Computed values

SCAN+rVV10 gives FeCoPt (P-6m2) a theoretical bandgap of 0.00 eV.

EV93 predicts that In4AlAs2Sb3 (100) (Imm2) (4.4 Å film) has a theoretical bandgap of 1.16 eV.

r²SCAN gives the (100) surface of Pb4SnSe5 (Immm) (4.3 Å film) a theoretical bandgap of 1.67 eV.

r2SCAN+rVV10 gives RhNi4 (I4/m) a theoretical bandgap of 0.00 eV.

HSEsol gives Ag2Ga2SSe3 (C2) a theoretical bandgap of 1.53 eV.

GW (G₀W₀@r2SCAN) predicts that InAlPSb (010) (Cc) (8.5 Å film) has a theoretical bandgap of 2.05 eV.

HSE12s gives the (100) surface of WTaAs3 (C2/m) (22.1 Å film) a theoretical bandgap of 0.00 eV.

OFR2 gives In3BiSSeTe4 (Cm) a theoretical bandgap of 0.00 eV.

HISS gives HfV3In2C2 (11-20) (P3m1) (7.6 Å film) a theoretical bandgap of 0.00 eV.

r2SCAN-L predicts that Hf2Nb3C2N3 (C2/m) has a theoretical bandgap of 0.00 eV.

rev-vdW-DF2 predicts that In2Al3GaTe5Se (Cm) has a theoretical bandgap of 1.07 eV.

evGW0@r2SCAN predicts that Rb2Te5 (001) (C2/m) (5.1 Å film) has a theoretical bandgap of 2.42 eV.

SG4 gives Sr4Ca2SnGeTe8 (C2/m) a theoretical bandgap of 1.59 eV.

HISS predicts that Ta3Mo4 (R-3m) has a theoretical bandgap of 0.00 eV.

GGA-PBEsol predicts that Ti2Te3 (100) (C2/m) (12.0 Å film) has a theoretical bandgap of 0.00 eV.

HSE12s gives PdPbF6 (11-20) (R-3m) (7.3 Å film) a theoretical bandgap of 4.03 eV.